* hafnon (hafnium silicate), nearest-neighbor F_{O}–Ti_{Hf} pair, charge 0, spin 1/2, about Cs symmetry, nucleus: O with 1 Si at 1.63 Å, 1 Ti at 2.11 Å and 1 Hf at 2.25 Å, 2.11 Å from the atom with the most spin, mean of 2 alike: PBEsol on HSE06 geometries ¹⁷O Fermi contact term 4.97 MHz, anisotropic part b of the ¹⁷O hyperfine interaction (A∥ = a_iso + 2b) -0.53 MHz, local spin population from Voronoi analysis 0.001 electrons
* bare Si(100), with buckled dimers (p(2×2)), one impact of a neutral 25 eV Br atom, incident along the normal, aimed at a point 0.1 Å from the highest Si atom, on a line that passes 0.10 Å from Si at the top and 1.82 Å from Si 1.4 Å below the top, slab at 0 K: PBEsol on r2SCAN geometries (remark: not checked against measurements; not converged with the k-mesh; one trajectory, not a mean) lasting ΔE: relaxed slab with Br and whatever it lost, at rest, minus pristine slab and free Br 1.01 eV
* beta-gallium oxide (C2/m, monoclinic), nearest-neighbor N_{O}–V_{O} pair, on the O site with 4 Ga neighbours at a mean 2.01 Å and the O site with 3 Ga neighbours at a mean 1.87 Å, net spin 1 μB at charge +2 and 0 μB at charge +1, in a metastable form at charge +1: DD-r2SCAN (remark: such values missed their lab check) emission FWHM at 0 K for electron capture in charge state +2 0.56 eV
* metathesis reaction SiH(OCH3)3 + BH3 → SiH2(OCH3)2 + BH2OCH3 in the gas phase: transition-state theory with Eckart tunneling on ωB97M-V//ωB97X-D3(BJ) (remark: not checked against measurements; overstated, as the saddle lies below the reactants) log10 k at 100 °C (high-pressure limit, k in cm³ molecule⁻¹ s⁻¹) -14.9, log10 k at 200 °C (high-pressure limit, k in cm³ molecule⁻¹ s⁻¹) -14.8, log10 k at 300 °C (high-pressure limit, k in cm³ molecule⁻¹ s⁻¹) -14.7, log10 k at 400 °C (high-pressure limit, k in cm³ molecule⁻¹ s⁻¹) -14.6
* amorphous In-Ga oxide (In:Ga = 1:2), In atom (with a share of the trapped electrons; neighbours O at 2.20, 2.26, 2.35, 2.48 and 2.64 Å; nearest metal In at 3.08 Å; 2.53 Å from the defect) at interstitial H (charge -1; as a hydroxyl; nearest metals Ga at 2.3 Å, Ga at 2.5 Å, In at 2.5 Å, Ga at 2.9 Å and In at 3.0 Å): LAK on r2SCAN geometries (remark: such values missed their lab check, which had only other elements; a learned potential made the glass; metals trap two of the electrons, and in HSE06 such forms are almost never as stable as charge +1; includes a lasting rearrangement of the glass) ¹¹⁵In NQCC (C_Q) -338 MHz, quadrupolar asymmetry parameter ηQ 0.51
* N3 Ta4 (I4/mmm, tetragonal), point defect W_{Ta}, vacancy-ordered rock-salt structure, the lowest of the inequivalent sites: optB86b-vdW on r2SCAN geometries (remark: not checked against measurements) W impurity formation energy, referenced to bulk W and bulk Ta 1.36 eV
* gas-phase reaction PtH3F3 + H2 → PtH4F2 + HF: ωB97X-D3(BJ) r_H–F (new bond in product 2) 0.93 Å, Mayer bond order between the newly bonded H and F atoms in the second product 0.97
* IGZO (InGaZnO4) (P2/m, monoclinic), nearest-neighbor Si_{Ga}–V_{Ga} pair, with its cations ordered, net spin 1 μB at charge +1 and 0 μB at charge 0: hybrid DFT (HSE06) (remark: one charge is never the lowest (negative U)) E(+/0) - E_VBM 1.61 eV, E_CBM - E(+/0) 1.40 eV
* aqueous conversion of [Sn(C6H4O2)2(H2O)2] (distorted octahedral, singlet, ligand bound by 4 phenolic O) to [Sn(C6H4O2)(C6H5O2)(OH)(H2O)2] (octahedral, singlet, ligand bound by 3 phenolic O, protonated at phenolic O), balanced by liquid water; ligand, in any protonation state: catecholate: r2SCAN-D4/SMD//B3LYP-D4 with no outer waters (remark: not checked against measurements) change in standard Gibbs free energy at 25 °C 15.7 kJ/mol
* gaseous RhCp(cod), name: (1,5-cyclooctadiene)(cyclopentadienyl)rhodium: binary-encounter-Bethe (BEB) theory on G0W0 levels//ωB97X-D3(BJ) (remark: not checked against measurements) electron-impact total ionization cross section (TICS) at 50 eV 40.7 Å², electron-impact total ionization cross section (TICS) at 70 eV 42.5 Å², electron-impact total ionization cross section (TICS) at 100 eV 40.9 Å², electron-impact total ionization cross section (TICS) at 200 eV 32.2 Å², electron-impact total ionization cross section (TICS) at 500 eV 18.8 Å², electron-impact total ionization cross section (TICS) at 1000 eV 11.4 Å²
* aqueous-phase reaction Si(SiH3)(OH)2-SiH3 + HF in the presence of HCl (Si–Si cleavage, Si cluster model), 3 further explicit waters, etchant at 1 mol/L, its parts already together, associative path: LC-ωPBE-D3(BJ)/SMD//B3LYP-D4 (remark: this method missed its lab check) complexation free energy at 25 °C (reactant complex minus separated reactants) 13.7 kJ/mol
* single Cr atom adsorbed at the B step edge (triangular microfacet) of Hf(0001): RPBE step attachment energy at the ascending step edge, relative to the terrace (negative if bound to the step) -0.467 eV
* reactant complex of the gas-phase ligand exchange Rh(acac)(cod) + AlH(CH3)2 → RhH(cod) + Al(acac)(CH3)2, singlet; acac: acetylacetonate, cod: 1,5-cyclooctadiene: ωB97X-D3(BJ) ΔS(298 K, 1 bar) relative to separated reactants -182.1 J/(mol K), net charge of the first reactant fragment from Hirshfeld population analysis 0.33 e
* Si3Ge (P-4m2) with Zn on 6.25% of the Ge sites (7.5×10²⁰ cm⁻³), ordered alloy, periodic array of neutral dopants, at the undoped r2SCAN lattice, no spin-orbit coupling: DFT (r2SCAN) (remark: not checked against measurements) doping-induced shift of the lowest sublevel of the split valence band edge -0.710 eV, spectral weight carried by the lowest component of the split valence band maximum 13 %, ΔE on doping of the 2nd-lowest split VBM level 0.253 eV, spectral weight of the second-lowest VBM-derived level 85 %
* clean GaSb (110) facet, reaction Bi(CH3)3(g) → Bi(CH3)2* + CH3* (dissociative adsorption; Bi(CH3)2 goes to the Sb atom and CH3 to the Ga atom) at two bonded surface atoms (bare Ga and bare Sb), 1.58 nm² cell: RPBE//r2SCAN+rVV10 (remark: r2SCAN+rVV10 missed its lab check on barriers; a higher saddle may lie on the way) surface reaction barrier from the adsorbed reactant, E_act 1.27 eV, saddle-point energy relative to the separated reactants 1.34 eV, reverse activation barrier Ea(rev) 1.75 eV, effective energy barrier (largest climb from any state to any later state on the path) 1.34 eV
* a-HfO2 slab with a surface OH concentration of 6.7 per nm², reaction O-H* + AlMe2Cl → O-AlMeCl* + CH4 (first ligand exchange), 1.19 nm² cell: r2SCAN+rVV10 (remark: one patch of a glass that a learned potential made; other bonds change too) outward dipole moment of the cell at the transition state relative to the unreacted surface -0.15 e Å, energy of the slab's highest occupied state with respect to vacuum after reaction and desorption of any gaseous byproduct -6.61 eV, E_LUMO − E_vac of the slab after reaction, with any gaseous byproduct removed -2.36 eV, reaction-induced change in the cell's outward surface dipole, with any gaseous byproduct removed, relative to the surface before the step -0.61 e Å